{"formula": "a-In–Ga–Zn–O with cation ratio In:Ga:Zn = 3:2:1", "case": "In atom (neighbours O at 2.14, 2.14, 2.15, 2.40 and 2.49 Å; H at 1.80 Å; nearest metal In at 3.16 Å; 1.8 Å from the defect) at an O vacancy holding one H (charge +1; as H on metal; the missing O was bonded to 3 In; nearest metals In at 2.0 Å, In at 2.5 Å, In at 3.2 Å, In at 3.3 Å and Ga at 3.5 Å)", "xc": "LAK on r2SCAN geometries", "remark": "such values missed their lab check, which had only other elements; a learned potential made the glass", "¹¹⁵In C_Q [MHz]": -320, "η (EFG)": 0.28}
{"formula": "amorphous In-Zn oxide (In:Zn = 1:5)", "case": "In atom (bonded to 5 O; to 6 O without the defect; 2.39 Å from the defect) at an O vacancy holding one H (charge +1; as H on metal; the missing O was bonded to 2 In and 2 Zn; nearest metals Zn at 2.0 Å, In at 2.2 Å, Zn at 2.3 Å, In at 2.4 Å and In at 2.8 Å)", "xc": "HSE06 on r2SCAN geometries", "remark": "such values missed their lab check, which had only other elements; a learned potential made the glass", "¹¹⁵In C_Q [MHz]": 168}